low-density amorphous InGaZnO4 (5.24 g/cm³), O atom (neighbours Ga at 1.87 Å (which has 4 O), Zn at 2.04 Å (4 O), In at 2.25 Å (6 O), In at 2.25 Å (5 O); 3.89 Å from the defect) at an O vacancy holding one H (charge -1; as H on metal; the missing O was bonded to 2 In and 2 Zn; nearest metals Zn at 2.1 Å, In at 2.2 Å, In at 2.3 Å, Zn at 2.3 Å and Ga at 3.4 Å) by DFT (r2SCAN) (remark: such values missed their lab check; a learned potential made the glass; it may ionize in a larger cell; metals trap two of the electrons, and in HSE06 such forms are almost never as stable as charge +1) -> ¹⁷O NMR quadrupolar coupling parameter C_Q -1.51 MHz, η (EFG) 0.67
amorphous In-Ga-Zn oxide (In:Ga:Zn = 1:1:2), O atom (of a hydroxyl; neighbours Zn at 2.13 Å (which has 4 O), In at 2.17 Å (5 O), In at 2.39 Å (5 O); H at 1.018 Å; 1.02 Å from the defect) at interstitial H (charge +1; as a hydroxyl; nearest metals In at 2.5 Å, Zn at 2.5 Å, In at 2.7 Å, In at 2.7 Å and Zn at 2.7 Å) by HSE06 on r²SCAN geometries (remark: such values missed their lab check; a learned potential made the glass) -> ¹⁷O NMR quadrupolar coupling parameter C_Q -2.65 MHz, η (EFG) 0.34